Computed values

Within rVV10, a sheet of MgSiTe3 (R3m) (2 layers) is found to have an average nearest-neighbor distance of 2.823 Å, a separation of the outermost nuclei along the surface normal of 17.41 Å and a mean interlayer distance of 10.34 Å.